Q: What does r2SCAN give for an isolated S solute atom in FePd$_{2}$Se$_{2}$ [Ibam] (remark: it replaces Se)?
A: The solution energy at the solubility limit is 0.23 eV and the volume change ΔV is -3.1 Å³ per solute atom.

Task: estimate the HSE06 result for a cobalt dopant on a copper site in BaCu$_{2}$GeS$_{4}$ [P3$_{1}$21].
Answer: (+/0) level relative to the valence band maximum 1.01 eV and (+/0) level's depth below the conduction band minimum 1.38 eV

Q: What does r2SCAN give for hole self-trapping in AgCuHgGeS$_{4}$ [I$\bar{4}$] (remark: no self-trapped carrier was found)?
A: The self-trapping energy E$_{ST}$ is 0.00 eV.

Task: estimate the r2SCAN result for α-copper(II) iodate (0 0 1) (I-terminated, with O and O beneath).
Answer: directionally averaged tensile surface stress 1.0 N/m

Q: What does r2SCAN give for a (0 0 1) slab of platinum manganese (MnPt) [P4/mmm] (Mn-terminated, with Pt beneath and, on the other side, Pt-terminated, with Mn beneath)?
A: The surface energy γ̄ (mean of top and bottom surfaces) is 2.28 J m-2 and the average of the principal surface stresses (mean of both faces, tension positive) is 1.8 N/m.

Q: What does r2SCAN+rVV10 with HSE06 band edges give for a selenium dopant on an iodine site in scandium iodide (ScI$_{3}$) [R$\bar{3}$] (optimal growth conditions for forming the defect)?
A: The formation energy ΔE$_{f}$ with the Fermi level at the center of the bandgap is 1.26 eV.

Q: What does HSE06 give for a defect pair of a carbon dopant on an oxygen site and an oxygen-site vacancy in α-quartz silica (remark: C_O–v_O(-2) has rearranged away from the named sites)?
A: The binding energy (positive means attraction) for C$_\text{O}^{2-}$ + V$_\text{O}^{0}$ → (C$_\text{O}$-V$_\text{O}$)$^{2-}$ is 1.14 eV.

Task: estimate the r2SCAN result for Sc$_{2}$NiSi$_{2}$ (0 0 1) [C2/m] (Sc-terminated, with Si beneath).
Answer: directionally averaged tensile surface stress 2.1 N/m

Q: What does HSE06 give for delafossite YbAgO$_{2}$ (01$\bar{1}$2) (O-terminated, with YbAg beneath, from the bulk band edges)?
A: The electron affinity is 2.4 eV.

Q: What does r2SCAN give for Mn$_{5}$B$_{6}$ (1 3 1) [Cmmm] (B-terminated, with Mn$_{2}$B$_{2}$ beneath)?
A: The surface formation energy is 2.3 J m-2.

Task: estimate the r2SCAN+rVV10 result for Ga$_{2}$AlAsTe$_{3}$ (1 0 0) [Cm] (terminated by half a layer of Te, with Ga beneath and, on the other side, terminated by half a layer of Te, with GaAl beneath).
Answer: surface energy γ̄ (mean of top and bottom surfaces) 0.60 J m-2 and average of the principal surface stresses (mean of both faces, tension positive) 0.7 N/m

Q: What does r2SCAN with HSE06 band edges give for a boron-site vacancy in YWB$_{4}$ [Pbam] (Wyckoff site 4h, x = 0.21, y = 0.81, z = 0.5, growth conditions giving the lowest defect formation energy) (remark: further charges may be stable)?
A: The E$_{form}$ at the VBM (q = +1) is 2.03 eV and the E$_{form}$ at the VBM (q = 0) is 2.21 eV.

Task: estimate the HSE06 result for a defect pair of a calcium dopant on an yttrium site and a zirconium dopant on an yttrium site in cubic yttria [Ia$\bar{3}$].
Answer: binding energy (positive means attraction) for Ca$_\text{Y}^{0}$ + Zr$_\text{Y}^{+}$ → (Ca$_\text{Y}$-Zr$_\text{Y}$)$^{+}$ 0.17 eV, binding energy (positive means attraction) for Ca$_\text{Y}^{-}$ + Zr$_\text{Y}^{+}$ → (Ca$_\text{Y}$-Zr$_\text{Y}$)$^{0}$ 0.37 eV, binding energy (positive means attraction) for Ca$_\text{Y}^{-}$ + Zr$_\text{Y}^{0}$ → (Ca$_\text{Y}$-Zr$_\text{Y}$)$^{-}$ 0.07 eV and binding energy (positive means attraction) for Ca$_\text{Y}^{-}$ + Zr$_\text{Y}^{-}$ → (Ca$_\text{Y}$-Zr$_\text{Y}$)$^{2-}$ -0.18 eV

Task: estimate the HSE06 result for a defect pair of a substitutional silicon atom and interstitial carbon in diamond (carbon).
Answer: (+/0) level relative to the valence band maximum 0.94 eV, (+/0) level's depth below the conduction band minimum 4.36 eV, (0/2-) level relative to the valence band maximum 3.84 eV and (0/2-) level's depth below the conduction band minimum 1.46 eV

Task: estimate the r2SCAN+rVV10 with HSE06 band edges result for Mg on In's site in Bi4In2S9 [P-3c1].
Answer: (0/-) level relative to the valence band maximum 0.01 eV and (0/-) level's depth below the conduction band minimum 1.25 eV

Q: What does r2SCAN with HSE06 band edges give for a lithium dopant on a calcium site in Ca$_{2}$HfO$_{4}$ [Pbam]?
A: The free-to-bound emission linewidth at 300 K (electron capture in charge state 0) is 0.67 eV.